First-principles data

We ran AM05 on neutral Cu_i in In4Al4As3Sb5 [Cm] (32-atom cell, from the pure elements) (remark: doubtful: it includes the strain energy of another functional's geometry) and found that its formation energy is 1.37 eV.

We ran OFR2 on neutral Va_Ge in tantalum germanide Ta2Ge [I4/mcm] (24-atom cell, Ta-rich) (remark: doubtful: it includes the strain energy of another functional's geometry) and found that its formation energy is 1.29 eV.

When neutral Va_Y (6-fold site) in yttrium silicide Y3Si2 [P4/mbm] (30-atom cell, Y-rich) is calculated with mBEEF (remark: doubtful: it includes the strain energy of another functional's geometry), the formation energy is 2.61 eV.

When a neutral Al vacancy in NbCuAl2 [P4/mmm] (32-atom cell, from the pure elements) is calculated with r²SCAN, the formation energy is 2.75 eV.